Simulation summary

crystal; system; method; electron affinity [eV]
CdCl2; sheet, two layers, turned 180°, Cl over a deeper Cl; PBE+D3(BJ); 4.2
MoS2; 2D form; rev-vdW-DF2; 4.3